DFT results

Task: estimate the rigid-ion Morse (force field) result for cubic barium stannate ([111] axis strained uniaxially by -1%).
Answer: elastic strain energy 1.069 meV per atom and uniaxial tensile stress (negative in compression) -2.440 GPa

Q: What does MACE-MPA-0 (machine-learned potential) give for tetragonal In$_2$CO [P4/mmm, tetragonal] (biaxially strained by +2% in the (001) plane)?
A: The elastic strain energy is 5.694 meV per atom and the mean in-plane stress (negative in compression) is 3.203 GPa.

Task: estimate the PBEsol result for rhombohedral sodium niobate (NaNbO$_3$) [R3m, rhombohedral] ([0001] axis strained uniaxially by +1.6%).
Answer: elastic strain energy 1.523 meV per atom and uniaxial tensile stress (negative in compression) 2.607 GPa

Task: estimate the r²SCAN result for FeB-type titanium monosilicide [Pnma, orthorhombic] (biaxially strained by +3.6% in the (001) plane).
Answer: elastic strain energy 35.08 meV per atom and mean in-plane stress (negative in compression) 10.03 GPa